Calculated properties

Hf3Ti (space group Imm2) / DFT (PBEsol) / mean nearest-neighbour (NN) distance of titanium for a coordination number of 12 3.061 Å
Al$_{5}$Co$_{4}$NbTi$_{2}$ (space group Pm) / DFT (PBEsol) / mean nearest-neighbour (NN) distance of titanium for a coordination number of 12 2.669 Å / mean nearest-neighbour (NN) distance of niobium for a coordination number of 12 2.682 Å
ordered Hf$_{0.25}$Ti$_{0.75}$ (space group Imm2) / DFT (PBEsol) / mean nearest-neighbour (NN) distance of titanium for a coordination number of 12 2.937 Å
Al$_{8}$Ti$_{3}$ (space group C2/m) / DFT (PBE) / mean nearest-neighbour (NN) distance of titanium for a coordination number of 12 2.841 Å
Al$_{8}$TaTi (space group P2/m) / DFT (PBE) / mean nearest-neighbour (NN) distance of titanium for a coordination number of 12 2.880 Å / mean nearest-neighbour (NN) distance of tantalum for a coordination number of 12 2.884 Å